First-principles data

La$_8$PtIn$_2$ (C2/m, #12) by r²SCAN => reflectivity (450 nm) 63 %, reflectivity (550 nm) 62 %, reflectivity (633 nm) 63 %, reflectivity (650 nm) 63 %